Calculated properties

compound & symmetry & system & method & remark & result \\
\hline
BaIn2O4 & R-3m & +1.8% shear strain between [1-100] and [11-20] & r2SCAN+D3(BJ) & - & strain energy E$_{s}$ 0.294 meV/atom; σ$_{shear}$ 0.304 GPa \\
NaSc2BiO6 & R3 & - & DFT-PBEsol & without LO-TO splitting & top zone-centre optical mode 646 cm⁻¹ \\